Simulation summary

Formula; Symmetry; System; Theory; Remark; Result
NaTi5Se8; C2/m; neutral Se vacancy (site 3 of 4), 28-atom cell; HSE06; -; density of states within about 0.4 eV of the Fermi level 0.380 states/eV per atom
niobium(II) sulfide (NbS); #164; Sn replacing Nb, on 1 of 18 sublattice sites; GFN1-xTB (tight binding); doubtful: it relaxed to a cell whose proportions differ from the given one's by over 8%; density of states within about 0.4 eV of the Fermi level 1.539 states/eV per atom
Hf3In4; #127; -; HSE06; -; density of states within about 0.4 eV of the Fermi level 0.511 states/eV per atom
NbW2MoCo8; P-4m2; V substituting for W, 1 in 4; PBEsol; -; "density of states within about 0.4 eV of the Fermi level 1.574 states/eV per atom; spin polarisation near the Fermi level -8.35 %; net spin moment of the cell 5.207 μB; largest spin moment on one atom 0.359 μB"
tetragonal pentatantalum trisilicide; -; Fe replacing Ta (site 3 of 3), x_Fe = 5%; HISS; -; "density of states within about 0.4 eV of the Fermi level 0.255 states/eV per atom; spin polarisation near the Fermi level -0.16 %; net spin moment of the cell 3.733 μB; largest spin moment on one atom 3.367 μB"
cubic niobium stannide; -; Y replacing Nb, on 1 of 24 sublattice sites; HSE06; -; density of states within about 0.4 eV of the Fermi level 0.822 states/eV per atom
TaW3Se6Te2; #25; Bi replacing W (site 2 of 3), on 1 of 6 sublattice sites; OFR2; -; density of states within about 0.4 eV of the Fermi level 0.406 states/eV per atom
ordered Cs2.5K0.5Bi; #187; neutral K on the Cs site (next to 3 Bi and 6 Cs), supercell of 32 atoms; PBEsol; -; density of states within about 0.4 eV of the Fermi level 0.591 states/eV per atom